At the TM level, MgMnCo<sub>2</sub> (P4/mmm, tetragonal) shows a calculated bandgap energy of 0.00 eV.